{"compound": "tetragonal Al5CoMg", "space_group": "P4/mmm, no. 123", "method": "r2SCAN meta-GGA", "zz component of the Mg electric-field-gradient tensor in its principal axis system [×10²¹ V/m²]": 0.30, "asymmetry parameter η of the Mg EFG tensor": 0.00, "size of the Mg NMR quadrupolar coupling C_Q [MHz]": 1.47, "highest nuclear quadrupole resonance frequency of magnesium [MHz]": 0.440, "zz component of the Co electric-field-gradient tensor in its principal axis system [×10²¹ V/m²]": 1.78, "asymmetry parameter η of the Co EFG tensor": 0.00}